Formula	Symmetry	System	Functional	Remark	Result
tetragonal Ag4TeO5(001) surface	I4/m	7.8-Å-thick slab	DFT-r2SCAN	-	surface energy 0.7 J m-2
cubic ZrMnZn4	F-43m	V_{Mn} (q = 0) defect, calculated in a cell of 24 atoms	r2SCAN+rVV10	doubtful	total spin moment ms of the cell 4.55 μB
monoclinic SnGeZrF8	Cm	-	r2SCAN+rVV10	doubtful: it includes the strain energy of another functional's geometry	energy of mixing ΔE_mix (reference states: Ge2ZrF8 and Sn2ZrF8, both in space group C2/m) -3.387 meV/atom
trigonal CdCo2F6	P-31m	-	DFT-r2SCAN	-	formation energy per atom -2.3 eV per atom
Mg4GaSn	-	(101) slab, parent-cubic {111} orientation, thickness of about 11 Å, with replacement of the outermost magnesium by cadmium	DFT-r2SCAN	-	work function Φ 4.4 eV
tetragonal In7As5Sb2	I-4m2	V_{In} (q = 0) defect (site 3 of 4), calculated in a cell of 28 atoms	DFT-r2SCAN	-	computed highest occupied to lowest unoccupied eigenvalue gap 0.000 eV
tetragonal Ca6LaTe8	I4/mmm	V_{Ca} (q = 0) defect, calculated in a cell of 30 atoms	DFT-r2SCAN	-	density of states N(E) averaged over approximately EF ± 0.4 eV 0.640 states/eV per atom
monoclinic La3Zn8In3	C2/m	Cd_{In} defect (8-fold site), 1 out of 6	DFT-PBEsol	-	density of states N(E) averaged over approximately EF ± 0.4 eV 0.531 states/eV per atom
monoclinic Ge11Si	C2	Sn_{Si} defect, 1 out of 4	DFT (LDA)	-	computed highest occupied to lowest unoccupied eigenvalue gap 0.000 eV
triclinic Pd5S2	P-1	Mn_{Pd} defect (10-fold site), 1 out of 20	DFT-PBEsol	-	energy of substitution -0.2 eV
SrCaAuAl	Amm2	(110) surface, 10.9 Å film	MS-PBEl	-	density of states N(E) averaged over approximately EF ± 0.2 eV 0.762 states/eV per atom
monoclinic GdNbO4	P2/c	-	DFT-PBEsol	-	mean atomic volume 12 Å3/atom
cubic TaNb3C4	Pm-3m	W_{Ta} defect, 1 out of 4	DFT-r2SCAN	-	density of states N(E) averaged over approximately EF ± 0.4 eV 0.342 states/eV per atom
triclinic FePt3Cu4	P-1	-	HISS	-	net magnetic moment μ 0.4 μB/atom
tetragonal Ru2CoNi2Al5	P4/mmm	-	DFT-PBEsol	-	formation energy per atom -0.7 eV per atom
monoclinic Mo4Se3Te5	Cm	-	rev-vdW-DF2	-	mean atomic volume 24 Å3/atom
rhombohedral AuGaS2	R-3m	As_{S} defect, 1 out of 14	DFT-r2SCAN	-	cell length a 3.618 Å; unit-cell parameter c 21.61 Å; average distance from the impurity site to the 4 nearest atoms 2.457 Å; change in average atomic volume 1.220 %
rhombohedral MgAl2TiO6	R3	H_{O} defect (site 1 of 2), 1 out of 24	DFT-HSE06	-	cell length a 4.916 Å; unit-cell parameter c 13.24 Å; average distance from the impurity site to the 4 nearest atoms 2.076 Å; change in average atomic volume 0.433 %
tetragonal HfPt2(101) surface	I4/mmm	12.7-Å-thick slab	r2SCAN+SOC	-	work function Φ 4.8 eV
Rh2MoO6	P42/mnm	neutral O vacancy (site 2 of 2), 36-atom cell	DFT-r2SCAN	-	density of states N(E) averaged over approximately EF ± 0.4 eV 0.277 states/eV per atom
hexagonal GdPdIn	P-62m	-	PBEsol+SOC	-	net magnetic moment μ 2.4 μB/atom
monoclinic Sc6PtSe5(010) surface	C2/m	17.2-Å-thick slab	DFT-r2SCAN	-	surface energy 0.9 J m-2
triclinic SnGe5C2	P1	Ge_{C} (q = 0) defect (next to 4 Ge), calculated in a cell of 32 atoms	GFN1-xTB (tight binding)	-	density of states N(E) averaged over approximately EF ± 0.4 eV 0.092 states/eV per atom
WTiMo2S8	Pmm2	-	GFN1-xTB (tight binding)	doubtful: it relaxed to a cell whose proportions differ from the given one's by over 8%	density of states N(E) averaged over approximately EF ± 0.4 eV 0.432 states/eV per atom